Ge-doped t-Hf₀.₇₅Zr₀.₂₅O₂ (P42/nmc, 6.25% Ge on cation sites), 0 GPa, Hf₂₃Zr₇Ge₂O₆₄ quasirandom supercell, single configuration by r²SCAN (remark: the same calculation in r2SCAN+rVV10 missed its lab check; the tetragonal cell is distorted, and is tetragonal only on average; the cell is held, and may deform if free) → one third of the trace of the static dielectric tensor at fixed strain 46.1, minimum principal static dielectric constant (clamped, constant strain) 18.8, middle principal static relative permittivity at fixed strain 52.3, largest principal static dielectric constant at fixed strain 67.1
monoclinic (P21/c) Hf0.5Zr0.5O2 with Ga on 3.12% of the cation sites, Sc on 3.12% of the cation sites and compensating vacancies on 1.56% of the O sites, stress-free, one quasi-random Hf15Zr15GaScO63 cell by HSE06 → one third of the trace of the static dielectric tensor at fixed strain 18.4, minimum principal static dielectric constant (clamped, constant strain) 16.0, middle principal static relative permittivity at fixed strain 19.1, largest principal static dielectric constant at fixed strain 20.1